{"compound": "the reaction NH2* → NH* + H* on Ru(10-15)", "method": "harmonic transition-state theory on optB88-vdW//rev-vdW-DF2", "remark": "the same calculation in rev-vdW-DF2 missed its lab check on barriers", "base-10 logarithm of the forward reaction rate constant in s⁻¹ at 200 °C": 2.1, "base-10 logarithm of the forward reaction rate constant in s⁻¹ at 300 °C": 4.0, "base-10 logarithm of the forward reaction rate constant in s⁻¹ at 400 °C": 5.4, "log10 of the reverse rate constant in s⁻¹ at 300 °C, per site at unit coverages": 3.2}
{"compound": "H-elimination step cyclo[C(CHC)CCCHCHCH]* → cyclo[C(CC)CCCHCHCH]* + H* on an Mo(321) slab", "method": "harmonic transition-state theory on RPBE//rev-vdW-DF2", "base-10 logarithm of the forward reaction rate constant in s⁻¹ at 200 °C": 3.0, "base-10 logarithm of the forward reaction rate constant in s⁻¹ at 300 °C": 4.8, "base-10 logarithm of the forward reaction rate constant in s⁻¹ at 400 °C": 6.1, "log10 of the reverse rate constant in s⁻¹ at 300 °C, per site at unit coverages": 2.4}